Simulation summary

reactant complex of the gas-phase oxidative addition Rh(acac)(cod) + HCl → RhH(acac)(cod)Cl, singlet; acac: acetylacetonate, cod: 1,5-cyclooctadiene
functional: ωB97M-V//ωB97X-D3(BJ)
remark: not checked against measurements
relative enthalpy ΔH at 298 K (isolated reactants taken as zero): -29.9 kJ/mol